Calculated properties

Formula  Space group  Theory  Result
CrWN  P4/nmm  DFT (PBEsol)  heat of formation -0.28 eV per atom
ScInN2  Pmn21  DFT (PBEsol)  hole eff. mass (directional harmonic avg.) 1.097 mₑ; Hill-averaged shear modulus GH 45.94 GPa; E_Hill 124.3 GPa; polycrystalline Poisson's ratio ν (Hill average) 0.353; longitudinal sound velocity vl (polycrystalline) 6.200 km s⁻¹